Calculated properties

Crystal & Space group & System & Theory & Remark & Result & observed \\
\hline
Y2PtCd & Fm-3m & - & r²SCAN & - & volumetric mass density 8.704 g/cm^3; average nearest-neighbour interatomic distance 3.110 Å; lattice parameter a 7.181 Å; mean bond length between the Cd site and its 8 nearest neighbours 3.110 Å & - \\
TiSi & P63/mmc & - & vdW-DF-C09 & - & enthalpy of formation -0.58 eV/atom & TiSi (orthorhombic, Pnma): formation enthalpy -39.2 kcal/mol \\
In4BP2As3 & R3m & - & GGA-PBEsol & - & volume per atom 24.2 Å^3/atom & - \\
P1 Pt5 Ti1 & No. 123 & [110], [001] shear strain component = +1.5% & r²SCAN+rVV10 & - & electronic DOS in a window of about ±0.2 eV centered on the Fermi energy 0.565 states/eV per atom; elastic strain energy 0.663 meV per atom; τ 0.935 GPa & - \\
As2 La2 Ni1 & No. 139 & - & LDA & - & volume per atom 25.0 Å^3/atom & - \\
thorium nitride bromide (ThNBr) & No. 129 & (001) plane strained biaxially by -1% & HSE & doubtful: it relaxed to a cell whose proportions differ from the given one's by over 8% & computed band gap Eg 3.79 eV & - \\
Ge1 Lu1 S1 & No. 129 & - & r²SCAN+SOC & - & electronic DOS in a window of about ±0.4 eV centered on the Fermi energy 0.267 states/eV per atom & - \\
Bi2 Cl1 I1 O2 & No. 99 & - & HSE & - & computed minimum direct band gap 2.848 eV & - \\
CoIrAg & I4mm & - & HSE & - & electronic DOS in a window of about ±0.2 eV centered on the Fermi energy 0.350 states/eV per atom; spin polarisation near the Fermi level -20.84 %; maximum spin magnetic moment on a single atom 2.294 μ_B & - \\
Cu1 Ir1 Ta1 & No. 44 & - & SevenNet-0 (machine-learned potential) & - & lowest optical phonon frequency at Γ (imaginary shown as negative) 85.18 cm^-1 & - \\
Au1 In1 Zr1 & No. 216 & - & SCAN & - & volume per atom 22.1 Å^3/atom & - \\
Al2 Hf3 Ta1 & No. 164 & - & HSE & - & volume per atom 19.1 Å^3/atom & - \\